Computed values

## near-interface O vacancy in polar-face SiO<sub>2</sub>/4H-SiC interface model 3, 3.2 Å deep in amorphous SiO<sub>2</sub> measured from interface 1, SiO<sub>2</sub> on the (0001) Si face of 4H-SiC, site bonded to 2 Si atoms
HSE results
remark: one site in one model; one charge is only metastable; this method missed its lab check
-1/-2 CTL referenced to the 4H-SiC VBM: 3.58 eV
-1/-2 ionization level below the CBM of 4H-SiC: -0.44 eV
(-1/-2) charge transition level above the a-SiO<sub>2</sub> VBM: 6.19 eV
trap depth below the conduction band of amorphous SiO<sub>2</sub>, -1/-2 transition: 1.28 eV